First-principles data

- an adlayer of NH2 on Al/Ni-terminated NiAl(110), 0.94 nm² cell: rev-vdW-DF2 Φ at 8.5 adsorbates per nm² 2.79 eV, average Bader charge per adsorbate at a coverage of 8.5 nm⁻² -0.71 e
- gas-phase dissociative ionization e⁻ + GeH2(vinyl) → GeH2⁺ (as loosely held pieces) + C2H3 + 2 e⁻: B2GP-PLYP-D3(BJ)//ωB97X-D3(BJ) (remark: not checked against measurements) thermochemical threshold at 0 K 11.36 eV
- Mn(CO)3⁺ formation from gas-phase MnI(CO)3 (e⁻ + MnI(CO)3 → Mn(CO)3⁺ + I + 2e⁻): ωB97M-V//ωB97X-D3(BJ) (remark: not checked against measurements; far from the other functionals; a ground state's spin is unsure) thermochemical threshold at 0 K 9.09 eV
- non-crystalline InGaZnO4 formed by cooling at 270 kelvin per picosecond, In atom (bonded to 5 O; 2.98 Å from the defect) at interstitial H (charge -1; as a hydroxyl; nearest metals In at 2.6 Å, In at 2.7 Å, Ga at 2.8 Å, In at 2.8 Å and In at 3.0 Å): HSE06 on r2SCAN geometries (remark: such values missed their lab check, which had only other elements; a learned potential made the glass; metals trap two of the electrons, and in HSE06 such forms are almost never as stable as charge +1; includes a lasting rearrangement of the glass; the sign means little, as η is near 1) ¹¹⁵In C_Q -155 MHz
- Al3Nb (No. 139), random substitution of aluminum by niobium, DO22 structure, 3.1 defects/100 lattice sites = 4% of Al positions: r2SCAN on PBEsol geometries Fermi-level DOS per atom 0.17 states/(eV atom)
- InF3(01-12), reaction In(acac)2* + F* + Hacac(g) → In(acac)3* + HF(g) at a top In atom (originally bonded to 6 F), 1.17 nm² cell: ωB97M-V//r2SCAN+rVV10 (remark: not checked against measurements; a state may be metastable; crowded by its periodic images) ΔE of ligand uptake 0.76 eV
- amorphous HfO2 with 6.7 OH per nm², methoxo(methyl)bis(methylcyclopentadienyl)hafnium adsorbed on a full inhibitor layer of aniline (bound by aniline + OH* → C6H6N* + H2O; 4.2 per nm²), 1.19 nm² cell: rev-vdW-DF2//r2SCAN+rVV10 (remark: not checked against measurements; one patch of a glass that a learned potential made) molecular adsorption energy (negative if bound) -0.69 eV
- bare (111)-oriented rhodium surface, surface Rh atom (bonded to H and 9 Rh; 0.1 Å above the adsorbate-free surface's top heavy atom) beside intact adsorbed SiMe3(NHSiMe3), θ = 1.01 nm⁻²: r2SCAN+rVV10 (remark: at best metastable, as a reacted form is lower) length of the Rh–H bond 1.93 angstrom, minimum Rh–Rh bond length 2.68 angstrom, d_max(Rh–Rh) 2.71 angstrom
- initially clean (100) surface of TiN after 8.4 N per nm² have each been replaced by 2 O, reaction N(surface) + 2 H2O(g) → 2 O(surface) + NH3(g) + 1/2 H2(g), surface area of 0.71 nm² per cell: r2SCAN+rVV10 (remark: not checked against measurements; a rebuilt layer, which a real surface needn't reach) mean energy of reaction for building up this coverage from zero -2.36 eV, average reaction energy from 5.6 per nm² to this coverage -2.69 eV
- α-Al2O3, cobalt at an interstitial site (Co_{i}), minimum-energy configuration at every charge state: DD-r2SCAN (remark: not checked against measurements) V_rel (q = +2, EF = VBM) 12.0 Å³, defect relaxation volume in charge state +2 at EF = E_CBM 28.1 Å³
- an O vacancy holding two H in amorphous In-Ga-Zn oxide (In:Ga:Zn = 3:1:2), mean over sites: HISS (remark: a learned potential made the glass; not checked against measurements; in r2SCAN it would probably ionise first at some sites) Ea,min of a single metal-to-metal H hop, q = 0 0.68 eV
- InGaZnO4 (space group R3m) doped with 3.1×10²¹ cm⁻³ B on 25% of the In sites, periodically doped crystal, Ga and Zn segregated by layer, neutral dopants in a Cs configuration, cell held at the pristine r2SCAN size and shape, no spin-orbit interaction: TASK on r2SCAN geometries (remark: not checked against measurements; the host is distorted throughout the cell) energy separation of filled and empty bands in the doped crystal at the calculated k-points 2.859 eV
- Ru (0001), bare, bis(ethylcyclopentadienyl)ruthenium adsorbed on a full inhibitor layer of butylphosphonic acid (bound by BuPO3H2 → PC4H10O3* + ½ H2; 5.7 per nm²), less one molecule per cell,, A = 1.57 nm² per cell: transition-state theory on rev-vdW-DF2//r2SCAN+rVV10 (remark: not checked against measurements; the reference layer relaxed to a lower form; with estimated vibrations) kB T² d ln k_des/dT for molecular desorption at 250 °C 0.56 eV, log10 k_des (k_des in s⁻¹) for desorption of the intact molecule at 150 °C 11.5, log10 k_des (k_des in s⁻¹) for desorption of the intact molecule at 250 °C 12.8
- c-Si, indium-vacancy pair (In_{Si}–v_{Si}), charge -1, spin 1, about D3d symmetry, nucleus: Si with 3 Si at 2.35 to 2.39 Å and 1 In at 2.83 Å, with the most spin, mean of 6 alike: PBEsol on HSE06 geometries (remark: the isotropic part lacks core polarization) isotropic part of the ²⁹Si hyperfine tensor -78.2 MHz, b(²⁹Si) (A∥ = a + 2b) -8.00 MHz
- dissociation of an adsorbed C6 chain into CCCC* and C2* on the Al/Ir-terminated IrAl(110) surface, chain-C6: a chain of bare carbon atoms: RPBE//rev-vdW-DF2 ETS − EIS, with the adsorbed reactant as initial state 1.45 eV
- Co (0001), bare, reaction MoOCl4 → MoCl4* + O*, A = 0.84 nm² per cell: r2SCAN+rVV10 (remark: not checked against measurements; other bonds change too; the path was followed in a higher electronic state) ΔE_rxn (separated reactants → adsorbed products, surface annealed) -4.20 eV
- wurtzite Zn0.67Mg0.33O(0001) film sandwiched between N-terminated TiN(111) electrodes under short-circuit conditions, single-domain ordered alloy film of 8 cation planes, less abundant cation in zigzag chains, atomically sharp contacts to rock-salt TiN strained to the film, first plane at the interface P points away from: r2SCAN+rVV10 (remark: not checked against measurements; the electrode is strained by up to 6.1%; an electrode reconstructed) average Bader charge of the cations in cation plane 7 1.41 e, average Bader charge of the cations in cation plane 8 1.42 e
- Ge–O bond cleavage in GeF3-OSiH3 (a cluster model of SiGe oxide) by HF in aqueous solution, 3 added explicit waters, c(etchant) = 1 mol/L, along the associative path: LC-ωPBE-D3(BJ)/SMD//B3LYP-D4 (remark: this method missed its lab check; in ωB97M-V/SMD it lies below a neighboring minimum, so is no barrier from that side) TS3 free energy referenced to the free reactants (H transfer, 25 °C) -45.7 kJ mol⁻¹, free energy of the H-transfer transition state TS4 relative to the isolated reactants at 25 °C -29.4 kJ mol⁻¹
- polar orthorhombic (Pca21) Hf0.5Zr0.5O2 with Ge on 6.25% of the cation sites and uncompensated vacancies on 1.56% of the O sites, stress-free, one quasi-random Hf15Zr15Ge2O63 cell, uniform polarization reversal through the tetragonal structure: r2SCAN+rVV10 (remark: the tetragonal structure is distorted) mean distance moved by the anions relative to the cations 0.470 angstrom, mean effective charge of an anion over its switching displacement -1.98 e
- ordered Hf0.5Zr0.5O2 (No. 7), silicon-silicon pair (Si_{Hf}–Si_{Hf}), polar orthorhombic phase, Hf and Zr in alternate (001) planes, charge 0, atom: O with 1 Si at 1.71 Å and 2 Zr at 2.07 to 2.23 Å, 1.7 Å from the defect: HSE06 ΔSCF on r2SCAN geometries (remark: such values missed their lab check) ΔEB(O 1s) relative to the same site in the perfect lattice -0.42 eV, O 1s XPS chemical shift vs. the mean of all oxygen sites in the defect-free crystal -0.18 eV
- elementary step CHC* → CH* + C* on the Al-terminated (110) surface of γ-phase TiAl: r2SCAN+rVV10//rev-vdW-DF2 (remark: not checked against measurements; the slab's lower magnetic state isn't used) reaction energy at infinite separation of the adsorbed species -0.23 eV
- low quartz (SiO2), sulfur-sulfur pair (S_{O}–S_{O}), charge 0, atom: S with 2 Si at 2.07 to 2.09 Å, part of the defect: PBEsol ΔSCF on r2SCAN geometries (remark: such values missed their lab check, which had only other elements) S 2p core-level shift with respect to S_O in the 0 charge state -0.10 eV
- bare (110)-oriented molybdenum surface, C atom (bonded to H and 2 C, and to Mo of the surface; C-C 1.43 to 1.45 Å, C-surface Mo 2.55 Å; one of 3 alike) of intact adsorbed benzene, θ = 0.89 nm⁻²: r2SCAN+rVV10 length of the C–H bond 1.09 angstrom, vertical position with respect to the top non-H surface atom prior to adsorption 2.3 angstrom
- the gas-phase dissociative ionization e⁻ + TiF4(AsH3) → TiF3(AsH3)⁺ + F + 2 e⁻: B2GP-PLYP-D3(BJ)//ωB97X-D3(BJ) (remark: not checked against measurements) thermochemical threshold at 0 K 12.79 eV
- ZrIr (No. 63): r2SCAN (remark: not checked against measurements) EPC constant λ 0.199, a-axis transport EPC constant 0.222, λtr along the b axis 0.219, transport EPC constant λtr (c axis) 0.193, ωln (log-averaged phonon frequency) 12.0 meV
- wurtzite Ga0.67Sc0.33N(0001) film sandwiched between Ta-terminated TaN(111) electrodes under short-circuit conditions, monodomain ordered-alloy slab of 8 cation planes, minority cations forming zigzag chains, NaCl-structure TaN strained to be commensurate with the slab: r2SCAN+rVV10 (remark: the same calculation in HSE06 missed its lab check; the electrode is strained by up to 6.5%; an interface reacted) n-type SBH (polarization away from the interface) 1.79 eV, n-type Schottky barrier with polarisation pointing towards the interface 1.09 eV, φBp at the interface where P points from the electrode into the film 1.64 eV, Schottky barrier for holes ΦBp (P toward the contact) 2.34 eV
- gas-phase reaction Sn(vinyl)Cl3 → SnCl3 + vinyl: PBE0-D3(BJ) (remark: not checked against measurements) bond dissociation enthalpy at 298 K 296.3 kJ mol⁻¹, ΔrS(298 K, 1 bar) 173 J/(mol K)
- wurtzite AlN with 6.25% Zn and 2.08% Mo on the cation sublattice, zero stress, one Al44Zn3MoN48 special quasirandom structure (SQS): LDA (remark: not checked against measurements) lattice parameter a 3.105 angstrom, lattice constant c 4.959 angstrom
- perovskite cell of 8 SrTiO3 units with 1 of its strontium atoms replaced by magnesium, stress-free, space group Amm2, pseudocubic axes a ≤ b ≤ c: PBEsol on r2SCAN+rVV10 geometries (remark: not checked against measurements) mean Z*aa(Sr) 2.45 e, mean Born effective charge Z*bb of Sr 2.58 e, site-averaged BEC of Sr along c 2.58 e, mean Z*aa(Mg) 2.33 e, mean Born effective charge Z*bb of Mg 2.21 e, site-averaged BEC of Mg along c 2.21 e
- C15 Al2Sc: r2SCAN (remark: not checked against measurements) Sc s contribution to the projected density of states at the Fermi level 6 %, PDOS_Sc-p(EF)/ΣPDOS(EF) 2 %, Sc d-orbital share of the PDOS at EF 61 %, Al s contribution to the projected density of states at the Fermi level 3 %, PDOS_Al-p(EF)/ΣPDOS(EF) 27 %, Al d-orbital share of the PDOS at EF 2 %
- Ni5Al3 (Cmmm), Al vacancy, site of multiplicity 2 and symmetry mmm, with the a axis shorter than b: RPBE + dilute-defect thermodynamics (remark: the same calculation in r2SCAN missed its lab check on diffusion in compounds) Arrhenius formation energy at 300 °C at exact stoichiometry 1.33 eV, E_f^eff (300 °C, 0.2 at.% excess Al) 1.59 eV, E_f^eff (300 °C, 0.2 at.% excess Ni) 1.07 eV
- NbF2Cl2⁺ formation from gas-phase NbF2Cl3 (e⁻ + NbF2Cl3 → NbF2Cl2⁺ + Cl + 2e⁻): r2SCAN-D4//ωB97X-D3(BJ) (remark: not checked against measurements) thermochemical threshold at 0 K 11.32 eV